Simulation summary

crystal & space group & system & functional & remark & result \\
\hline
Mn$_2$Li$_{14}$O$_9$ & No. 147 & +3% biaxial strain parallel to (0001) & HSE06 & - & highest spin magnetic moment among all atomic sites 4.096 Bohr magnetons; energy difference ΔE with respect to the unstrained lattice 7.168 meV atom⁻¹; average in-plane stress (σ$_{xx}$ + σ$_{yy}$)/2 (tensile > 0) 3.955 GPa \\
V$_2$MoN & No. 129 & - & r²SCAN & - & elastic stiffness coefficient c$_{44}$ 73.40 GPa; ν (Hill average) 0.317; polycrystalline longitudinal elastic wave velocity v$_l$ 7.369 km/s; polycrystalline transverse sound velocity 3.818 km/s; Debye temperature from elastic wave velocities 561.9 K \\
AlRhTa$_4$ & No. 97 & - & optB86b-vdW & - & ΔH$_f$ -0.19 eV atom⁻¹ \\
SnGe$_5$Se$_5$Te & No. 10 & at 3 GPa & AM05 & - & volume per atom 22.1 Å³/atom \\
Ga$_2$Cu$_2$La & No. 129 & - & r²SCAN & - & DOS within ~0.2 eV of E$_F$ 0.576 states/eV per atom \\
YbGaO3 & Pnma & - & HSE06 & doubtful: it includes the strain energy of another functional's geometry & ΔH$_f$ -2.23 eV atom⁻¹ \\
BiLaO$_3$ & No. 12 & - & HSE06 & doubtful: two programs disagree under PBEsol & electron band mass 1.24 m₀ \\
Cu$_2$ZrSb & No. 194 & - & r²SCAN & - & ΔH$_f$ -0.20 eV atom⁻¹ \\